crystal, case, theory, remark, "adlayer thickness from the outermost atom of the uncoated surface to that of the adsorbates, disregarding hydrogen [Å]"
clean copper (111) surface, "ordered monolayer of the carboxylic acid C13H10O2 (R-COOH → RCOO* + ½ H2, R = biphenyl-4-yl), 2-molecule cell, 4.55 molecules/nm²", rev-vdW-DF2, this kind of calculation missed its lab check, 11.2